When an O atom (bonded to 2 In and 1 Ga; 3.22 Å from the defect) at an O vacancy (charge +2; the missing O was bonded to 1 In and 2 Ga; nearest metals In at 2.0 Å, Ga at 2.6 Å, Ga at 2.7 Å, Zn at 3.1 Å and Zn at 3.3 Å) in amorphous In-Ga-Zn oxide (In:Ga:Zn = 2:1:1) is calculated with HSE06 on r2SCAN geometries (remark: such values missed their lab check; a learned potential made the glass), the ¹⁷O quadrupole coupling constant (C_Q) is 6.34 MHz.
We ran r²SCAN on a (100)-oriented surface of Pt (platinum) (Fm3̄m, #225) (outermost Pt atom of a relaxed 1×1 slab, thickness 15.8 Å, interlayer spacing 1.97 Å at the cleavage plane) (remark: a lower, probably false magnetic state was set aside) and found that its outward displacement from the ideal bulk position is -0.07 angstrom, its displacement parallel to the surface from the ideal bulk site is 0.00 angstrom, its Bader effective charge Q is -0.06 e and its nearest-neighbour Pt-Pt distance is 2.745 angstrom.
When a (101)-oriented surface of TiSi (titanium monosilicide) (Pnma, #62) (outer planes as cut: Ti/Ti/TiSi/Si at depths of 0.0/0.4/1.4/1.8 Å, axes: 6.5 × 3.6 × 5.0 Å) is calculated with RPBE//rev-vdW-DF2 (remark: not checked against measurements), the surface energy σ (at mid-range chemical potentials) is 2.63 J m-2.
We ran harmonic transition-state theory on r2SCAN+rVV10//rev-vdW-DF2 on the decomposition of the MoO adsorbate to Mo and O adatoms on molybdenum (321) (remark: the same calculation in rev-vdW-DF2 missed its lab check on barriers) and found that its log₁₀ of the forward rate constant kf (s⁻¹) at 200 °C is 6.3, its log₁₀ of the forward rate constant kf (s⁻¹) at 300 °C is 7.5, its log₁₀ of the forward rate constant kf (s⁻¹) at 400 °C is 8.3 and its log₁₀(k_−1/s⁻¹), reverse step, per site with θ = 1 for each reacting adsorbate, T = 300 °C is 9.1.
When the gas-phase reaction ZnCl2 + HF → ZnFCl + HCl is calculated with transition-state theory on ωB97M(2)//PBE0-D3(BJ) (remark: not checked against measurements; the saddle lies below the separated products; the barrier from the reactants' complex may be much higher), the common logarithm of the pseudo-unimolecular rate constant in s⁻¹ at 200 °C with the co-reactant at 100 Pa is 0.0, the common logarithm of the pseudo-unimolecular rate constant in s⁻¹ at 300 °C with the co-reactant at 100 Pa is 0.7 and the common logarithm of the pseudo-unimolecular rate constant in s⁻¹ at 400 °C with the co-reactant at 100 Pa is 1.2.
We ran r²SCAN on a Cu_C center in TaC (tantalum(IV) carbide) (Fm3̄m, #225) and found that its QTAIM atomic charge q(Cu) is -1.08 e, its Cu magnetic moment is 0.0 μB, its relaxation volume ΔV_rel is 8.5 Å³ and its minimum Cu-Ta distance is 2.41 angstrom.
We ran r2SCAN-D4//ωB97X-D3(BJ) on dissociative electron ionisation of an isolated ReCl molecule into Re⁺, neutral Cl and 2 outgoing electrons (remark: not checked against measurements; includes a large, rough spin-orbit shift; a ground state's spin is unsure) and found that its thermodynamic threshold (T = 0 K) is 11.00 eV.
When B on Mg's site next to Ti on Mg's site in MgO (Fm-3m) (charge +2, C1 but nearly Cs symmetry, local vibrational mode: the highest of 4) is calculated with r²SCAN (remark: its lab check passed, but had no case like this), the vibrational frequency in the harmonic approximation is 1156 cm⁻¹ and the harmonic LVM frequency for ¹⁰B instead of ¹¹B at the defect B site is 1198 cm⁻¹.
We ran ωB97M-V without VV10//ωB97X-D3(BJ) on gaseous GeHI (name: iodogermylene) (remark: not checked against measurements) and found that its average static electronic dipole polarizability is 10.6 Å³.
We ran B3LYP-D4/C-PCM with no outer waters on the [Sr(C₂H₄O₇P₂)(H₂O)₅]²⁻ anion in water (distorted square antiprismatic, singlet, ligand bound by 1 alcohol OH and 2 phosphoryl O, protonated at coordinated alcohol O; ligand, in any protonation state: 1-hydroxyethane-1,1-diphosphonate) and found that its d(O–H) of the most positively charged hydrogen is 0.970 angstrom, its vibrational zero-point energy is 531.4 kJ/mol and its coordination number of Sr is 8.
When gaseous FeOF2⁻ (sextet, anion of: difluorooxoiron) is calculated with ωB97X-D3(BJ), the zero-point energy EZP is 0.151 eV.
When the reaction RuH(PF2)(PF3)* → RuH(PF3)* + PF2* on Ru(0001) is calculated with harmonic transition-state theory on RPBE//rev-vdW-DF2 (remark: a bond is so stretched that an adsorbate may be little more than its pieces; a ligand is bound by another atom than usual; the barrier may be too low, as DFT didn't follow the whole path; an earlier saddle may be higher), the log₁₀(k_−1/s⁻¹), reverse step, per site with θ = 1 for each reacting adsorbate, T = 300 °C is 7.3.